DFT results

With r2SCAN+U, we obtain for Li2NiMn(PO4)2 (P21/m) a site-averaged Ni spin moment (incl. induced contributions) of 2 μ_B and a site-averaged Mn spin moment (incl. induced contributions) of 5 μ_B. Calculations on CaAuAl4Ge2 (R-3m, No. 166) with DFT (r2SCAN) yield a single-crystal elastic constant C11 of 155 GPa, a single-crystal elastic constant C12 of 50.1 GPa, a single-crystal elastic constant C13 of 39.0 GPa, a single-crystal elastic constant C33 of 125 GPa, a single-crystal elastic constant C44 of 44.1 GPa and a single-crystal elastic constant C14 of 12.3 GPa. Calculations on Ti2Pd3Pt3 (P63/mmc, No. 194) with DFT (r2SCAN) yield a mean atomic volume of 14.9 Å3/atom. With DFT (r2SCAN), we obtain for Rh2CuB (Cmcm, No. 63) a Rh 4d projected DOS at the Fermi level (states/eV per Rh atom) of 1.02, a Cu 3d projected DOS at the Fermi level (states/eV per Cu atom) of 0.34 and a B 2p projected DOS at the Fermi level (states/eV per B atom) of 0.10.